Simulation summary

- TmB2C2 (P4/mbm): r2SCAN density 7.28 g/cm³, energy above competing phases -9 meV/atom, states at Fermi level 0.17 per eV per atom
- NaAg<sub>2</sub>SbCl<sub>6</sub> (R-3): r2SCAN+rVV10 density 3.79 g/cm³, energy above competing phases 43 meV/atom, cohesive energy 2.89 eV/atom
- TaZn<sub>2</sub> (Fd-3m): r2SCAN density 11.86 g/cm³, energy above competing phases -32 meV/atom, cohesive energy 3.76 eV/atom, states at Fermi level 0.38 per eV per atom
- MoSe2O7 (C2): r2SCAN+rVV10 density 4.09 g/cm³, cohesive energy 4.36 eV/atom